Calculated properties

monoclinic MgCu2SiSSe3 (No. 8) by GGA-PBEsol → transverse sound velocity vt of the polycrystalline aggregate 2.380 km/s, elastic-constant Debye temperature TD 289.9 K
monoclinic C6H4ClNO (No. 4), at 1 GPa by r²SCAN+D4 → calculated minimum direct band gap 1.115 eV
trigonal Ti5NbC3 (No. 157) by GGA-PBEsol → min. optical phonon freq. at Γ (imag. as negative) 206.0 cm⁻¹
monoclinic MoNbAs3 (No. 12), -2.4% biaxial strain in the (100) plane by r²SCAN → density of states N(E) averaged over approximately EF ± 0.2 eV 0.463 states/eV per atom, strain energy 15.40 meV/atom, direction-averaged in-plane stress σip (positive for tension) -5.923 GPa